Computed values

Task: estimate the HSE06 hybrid DFT result for Cr on Al's site in wurtzite AlN (space group P63mc) (net spin 4 μB at charge -1 and 5 μB at charge -2).
Answer: (-1/-2) level relative to the valence band maximum 5.08 eV and (-1/-2) level's depth below the conduction band minimum 0.52 eV

Q: What does HSE06 hybrid DFT give for Ru at the Ge position (Ru_Ge) in argutite (GeO2) (charge +1, spin 3/2, about D2h symmetry, nucleus: Ge with 6 O at 1.87 to 1.95 Å, 3.48 Å from the atom with the most spin, mean of 4 alike)?
A: The Voronoi spin population of the atom is 0.002 electrons, the local p-channel spin population (PAW-sphere projection) is 0.001 electrons and the integrated d spin density inside the atomic PAW sphere is 0.001 electrons.

Task: estimate the r2SCAN+rVV10 result for HNMe2 adsorbed on fluorinated anatase TiO2(001), with 4.7 terminal F per nm² (molecularly adsorbed at 0.78 per nm²) (remark: not checked against measurements; the real surface's reconstruction is left out).
Answer: adsorption energy, defined as E(adsorbate/surface) − E(surface) − E(free adsorbate) -1.63 eV

Task: estimate the DFT (PBEsol) result for Zn-Si co-doped wurtzite AlN with 16.7% Zn and 16.7% Si on the cation sites ((0001) film with ε_xx = ε_yy = -3% in the film plane, one Al32Zn8Si8N48 SQS supercell, all dipoles reversed together via the layered hexagonal structure) (remark: not checked against measurements).
Answer: switching barrier E_b 658.0 meV per formula unit, energy difference between the reversed and initial states at fixed dopant positions 0.6 meV per formula unit and P_s along c (ΔP/2) 151.9 μC cm⁻²

Task: estimate the LC-ωPBE-D3(BJ)/SMD//B3LYP-D4 result for the Si-O bond-breaking step in wet etching of Sn silicate by aqueous OH⁻ (cluster model Si(OH)3-OSn(OH)3) (associative pathway, 3 additional explicit waters, etchant concentration 1 mol/L) (remark: this method missed its lab check; the metal has fewer neighbors than in many solids, so may react far more easily than its film; the metal may hold too few waters; forms with a further bridge, which can be much lower, were left out).
Answer: Δ‡G at 25 °C (greatest increase from the reactants or any preceding local minimum) 71.0 kJ/mol and per-bond log10 TST rate (rate in s⁻¹) for 1 M etchant at T = 25 °C 0.3

Task: estimate the RPBE//r2SCAN+rVV10 result for the reaction O-W(NtBu)2(NMe2)* + H2 → O-WH(NtBu)2* + HNMe2 (co-reactant's ligand exchange; following O-H* + W(NtBu)2(NMe2)2 → O-W(NtBu)2(NMe2)* + HNMe2; the grafted W is bonded to one O of the surface) on α-cristobalite SiO2(101) with 4.9 single silanols per nm² (1.63 nm² cell) (remark: not checked against measurements).
Answer: E_ads before reaction (negative = bound) 0.00 eV, energy of the separated products relative to the separated reactants 0.42 eV, energy of the separated products relative to the separated reactants for the best site identified 0.40 eV, energy of reaction with all products still adsorbed, relative to the isolated reactants 0.30 eV and desorption energy of the gas-phase product 0.11 eV

Task: estimate the r2SCAN meta-GGA result for Ga vacancy near the interface of coherently strained Al0.25Ga0.75N on GaN(0001) (distance 4.2 Å into the Al0.25Ga0.75N from interface 1, Ga-face GaN(0001) against Al0.25Ga0.75N, site coordinated by 4 N) (remark: one site in one model; a broken-symmetry spin state; the same calculation in HSE06 missed its lab check).
Answer: effective correlation energy U_eff at charge state 0 0.92 eV

Q: What does r2SCAN meta-GGA give for cubic BN (F-43m) with Ge/(Ge+N) = 6.25% (5.3×10²¹ cm⁻³) (neutral dopant in a -43m configuration, repeated periodically, cell clamped at the dopant-free r2SCAN lattice) (remark: not checked against measurements; another form is close in energy, and other methods may prefer it)?
A: The calculated ΔE_g from dopant-induced strain only is -0.095 eV.

Q: What does HSE06 hybrid DFT give for tetragonal (P42/nmc) Hf0.5Zr0.5O2 co-doped with 6.25 at.% Mg and 12.5 at.% Ta (cation basis) (0 GPa, Hf13Zr13Ta4Mg2O64 quasirandom supercell, single configuration) (remark: the same calculation in r2SCAN+rVV10 missed its lab check; the tetragonal cell is distorted, and is tetragonal only on average)?
A: The mean static dielectric constant at fixed strain is 58.3, the smallest eigenvalue of the static ε_r tensor at zero strain change is 19.5, the middle eigenvalue of the static dielectric tensor at fixed strain is 52.9 and the largest principal static relative permittivity ε^S is 102.6.

Q: What does RPBE give for an isolated Zn adatom on Ru(0001) (remark: the same calculation in r2SCAN+rVV10 missed its lab check on metal adatoms)?
A: The E_b of the adatom relative to the free atom (negative = bound) is -1.230 eV.

Q: What does HSE06 on r2SCAN+rVV10 geometries give for Pca2₁ HfO2 with La on 3.12% and P on 3.12% of the cation sites (0 GPa, one Hf30LaPO64 quasirandom supercell, spatially uniform +P to −P switching, cross-plane oxygen motion through Pbcm)?
A: The calculated bandgap energy (at the transition state) is 5.6 eV.

Task: estimate the rev-vdW-DF2 result for CH3CH2CHC* → CH3CHCHC* + H* on Al/Cu-terminated θ-CuAl2(101) (remark: this method missed its lab check).
Answer: activation energy (E_a) relative to the adsorbed reactant state 1.16 eV